Computed values

We ran r2SCAN on Ni2Cu3Al3 in C2/m ((010) in-plane biaxial strain of +1.5%) and found that its cell volume per atom is 12 Å³ per atom. We ran optB88-vdW on TiNb3Al2C2 in P-3m1 ((0001) in-plane biaxial strain of +1%) and found that its near-Fermi-level density of states (DOS, window half-width ≈ 0.4 eV) is 0.394 states/eV per atom. We ran PBE on a freestanding sheet of WZrS4 (uniaxial strain of -0.5% in the sheet plane, transverse to the shortest primitive vector) and found that its in-plane lateral strain is 0.136 %. We ran PBEsol on petedunnite (CaZnSi2O6) (sheared by +1.5% between the [100] and [010] axes) and found that its directionally averaged hole effective mass (harmonic mean) is 2.448 m₀, its E_strain is 0.403 meV/atom and its shearing stress is 0.773 GPa.